Simulation summary

* Al3P2As in P3m1: PBEsol elastic modulus C13 43.67 GPa, elastic modulus C33 157.6 GPa, elastic modulus C44 38.34 GPa